- ZnO, F-on-O substitution complexed with a Zn vacancy, charge 0, spin 1/2, about C1 symmetry, nucleus: Zn with 4 O at 1.93 to 2.01 Å, 2.01 Å from the atom with the most spin: DFT-HSE06 quadrupole coupling constant of ⁶⁷Zn 16.5 MHz, EFG asymmetry parameter η 0.10, site spin magnetisation (Voronoi-cell integration) 0.008 electrons, l = 0 projected spin population in the atom's PAW sphere -0.005 electrons, atomic p spin population ρp (PAW sphere) -0.006 electrons, d contribution to the site's PAW-sphere spin magnetisation 0.019 electrons